Computed values

PBEsol on r2SCAN+rVV10 geometries predicts that Ruddlesden-Popper Sr5Ti4O13 with 2 K for Sr and 2 Ta for Ti in 2 formula units (lowest arrangement found, stress-free, space group C2, the ideal Ruddlesden-Popper cell's axes a ≤ b) (remark: not checked against measurements) has an a-axis Born effective charge averaged over the Sr atoms of 2.51 e, a mean Born effective charge Z*_bb of Sr of 2.51 e, a mean strontium Born dynamical charge along c of 2.53 e, an a-axis Born effective charge averaged over the K atoms of 1.11 e, a mean Born effective charge Z*_bb of K of 1.11 e and a mean potassium Born dynamical charge along c of 1.58 e.
PBEsol on r2SCAN+rVV10 geometries gives a perovskite (SrHfO₃)_8 cell with 1 O missing and Zn occupying 1 of the Hf positions (lowest-energy configuration found, zero stress, space group P1, pseudocubic axes with a ≤ b ≤ c) (remark: not checked against measurements) an a-axis Born effective charge averaged over the Sr atoms of 2.54 e, a mean Born effective charge Z*_bb of Sr of 2.47 e, a mean strontium Born dynamical charge along c of 2.51 e, an a-axis Born effective charge averaged over the Hf atoms of 5.30 e, a mean Born effective charge Z*_bb of Hf of 5.53 e and a mean hafnium Born dynamical charge along c of 5.52 e.
PBEsol on r2SCAN+rVV10 geometries predicts that a (001) superlattice of perovskite SrTiO3 and CaTiO3 (3 and 1 cation planes in turn, stress-free, space group Pmc21, pseudocubic axes a ≤ b) (remark: not checked against measurements) has an a-axis Born effective charge averaged over the Sr atoms of 2.54 e, a mean Born effective charge Z*_bb of Sr of 2.54 e, a mean strontium Born dynamical charge along c of 2.52 e, an a-axis Born effective charge averaged over the Ca atoms of 2.51 e, a mean Born effective charge Z*_bb of Ca of 2.51 e and a mean calcium Born dynamical charge along c of 2.48 e.